Computed values

HSE06 run on Cu3AgZn2Ge2Se8 (C2) finished: computed band gap = 0.78 eV